Calculated properties

1. Ti3Rh4Au (R-3m), (10-10) surface, 3.8 Å film: DFT (r2SCAN) density of states N(E) averaged over approximately EF ± 0.2 eV 0.727 states/eV per atom
2. D022 Al₃V (I4/mmm), substitutional Rh on the Al site (site 2 of 2), sublattice concentration 1/27: r2SCAN+SOC energy of substitution -0.28 eV
3. monoclinic GaInSc₆N₈ (C2): PET-MAD-S 1.6 (machine-learned potential) incompressibility 198 GPa
4. monoclinic Ga₄InP₂Sb₃ (Cm), substitutional Si on the Ga site (next to 1 P and 3 Sb), sublattice concentration 1/12: DFT (PBEsol) density of states N(E) averaged over approximately EF ± 0.4 eV 0.180 states/eV per atom